Calculations on triclinic Nd8AlCr7O24 (P-1) with r2SCAN+U (remark: 4f moments left out) yield a net magnetization of 0.07 μ_B/atom.
With DFT-r2SCAN, we obtain for rhombohedral Ga3VO7 (R3m) a theoretical band-gap energy of 3.72 eV.
Calculations on the (0001) surface of hexagonal Ru3Ir (P63/mmc) with RPBE yield an adsorption energy of intact N2 (RPBE) of -0.33 eV.
With r2SCAN+rVV10, we obtain for the (010) surface of orthorhombic RbGdHgS3 (Cmcm) an ionization potential (IP) of 3.83 eV.